Calculated properties

Calculations on the point defect Pt(Al) in cubic indium aluminum arsenide InAl3As4 (space group P-43m, No. 215) (an ordered alloy) with DD-RSH-CAM yield a distance from the Pt atom to its nearest neighbour, As (charge -2) of 2.45 Å and a displacement of the Pt atom from the lattice site (charge -2) of 0.01 Å.
Calculations on Pt on Ga's site in luzonite Ga3AlAs4 (space group P-43m) (an ordered alloy) with DFT (r2SCAN) (remark: this charge state isn't settled) yield a distance from the Pt atom to its nearest neighbour, As (charge +1) of 2.41 Å, a displacement of the Pt atom from the lattice site (charge +1) of 0.20 Å, a distance from the Pt atom to its nearest neighbour, As (charge 0) of 2.41 Å, a displacement of the Pt atom from the lattice site (charge 0) of 0.19 Å, a distance from the Pt atom to its nearest neighbour, As (charge -1) of 2.42 Å and a displacement of the Pt atom from the lattice site (charge -1) of 0.19 Å.